DFT results

When Si$_{6}$Ge$_{3}$CSn$_{2}$ (P1) is calculated with PBEsol, the density is 4.289 g/cm3, the average nearest-neighbour interatomic distance is 2.221 Å, the a-axis length is 6.697 Å, the unit-cell parameter b is 6.699 Å, the c lattice constant is 6.721 Å and the average nearest-neighbor distance around Ge (CN = 4) is 2.444 Å.
When Pb$_{2}$SeS (P4/mmm) is calculated with PBE, the density is 7.637 g/cm3, the average nearest-neighbour interatomic distance is 3.056 Å, the average nearest-neighbor distance around S (CN = 6) is 3.057 Å and the average nearest-neighbor distance around Se (CN = 6) is 3.057 Å.
We ran PBEsol on Ga4AlIn3P8 (Pm) and found that its density is 4.234 g/cm3, its average nearest-neighbour interatomic distance is 2.395 Å, its a-axis length is 7.924 Å, its unit-cell parameter b is 3.958 Å, its c lattice constant is 11.23 Å and its ∠(a, c) of the conventional cell is 90.03 deg.
We ran PBEsol on Al$_{2}$GaScY$_{2}$N$_{6}$ (C2) and found that its density is 5.332 g/cm3, its average nearest-neighbour interatomic distance is 2.101 Å, its a-axis length is 5.548 Å, its unit-cell parameter b is 9.393 Å, its c lattice constant is 5.550 Å and its ∠(a, c) of the conventional cell is 112.0 deg.
We ran PBEsol on TiGeO$_{4}$ (Pnc2) and found that its density is 5.257 g/cm3, its average nearest-neighbour interatomic distance is 1.869 Å, its a-axis length is 4.844 Å, its unit-cell parameter b is 4.478 Å, its c lattice constant is 5.373 Å and its average nearest-neighbor distance around Ge (CN = 6) is 1.910 Å.
When Sc$_{2}$GaInO$_{6}$ (R3) is calculated with PBE, the density is 5.196 g/cm3, the average nearest-neighbour interatomic distance is 2.043 Å, the a-axis length is 5.345 Å, the c lattice constant is 14.35 Å and the average nearest-neighbor distance around Sc (CN = 6) is 2.143 Å.
We ran PBEsol on SnGe$_{2}$CSi$_{8}$ (P1) and found that its density is 3.584 g/cm3, its average nearest-neighbour interatomic distance is 2.200 Å, its a-axis length is 6.545 Å, its unit-cell parameter b is 6.554 Å, its c lattice constant is 6.589 Å and its average nearest-neighbor distance around Sn (CN = 4) is 2.514 Å.
We ran PBE on Hg$_{2}$TeSe (P$\bar{4}$m2) and found that its density is 7.455 g/cm3, its average nearest-neighbour interatomic distance is 2.773 Å, its average nearest-neighbor distance around Se (CN = 4) is 2.744 Å and its average nearest-neighbor distance around Te (CN = 4) is 2.861 Å.
When NbTa$_{3}$O$_{10}$ (Pm) is calculated with LDA, the density is 5.676 g/cm3, the average nearest-neighbour interatomic distance is 1.847 Å, the a-axis length is 5.622 Å, the unit-cell parameter b is 3.521 Å, the c lattice constant is 11.76 Å and the ∠(a, c) of the conventional cell is 90.03 deg.
When SnIn$_{4}$GeSi$_{2}$O$_{14}$ (Cm) is calculated with PBEsol, the density is 5.463 g/cm3, the average nearest-neighbour interatomic distance is 1.800 Å, the a-axis length is 10.78 Å, the unit-cell parameter b is 8.849 Å, the c lattice constant is 6.560 Å and the ∠(a, c) of the conventional cell is 115.3 deg.
When AlGaAs$_{2}$ (Cm) is calculated with PBE, the density is 4.303 g/cm3, the average nearest-neighbour interatomic distance is 2.486 Å, the a-axis length is 13.49 Å, the unit-cell parameter b is 4.070 Å, the c lattice constant is 7.041 Å and the ∠(a, c) of the conventional cell is 100.1 deg.
When SrCaFe4As4 (Cmmm) is calculated with PBE, the density is 6.140 g/cm3, the average nearest-neighbour interatomic distance is 2.501 Å, the a-axis length is 5.637 Å, the unit-cell parameter b is 11.07 Å, the c lattice constant is 5.639 Å and the average nearest-neighbor distance around Sr (CN = 22) is 3.501 Å.